Simulation summary

Te(iPr)2 adsorbed on bare Cu(111), molecular adsorption, coverage 0.67 nm⁻²
functional: vdW-DF2
shortest Te_ads–Cu_surf bond distance: 2.77 Å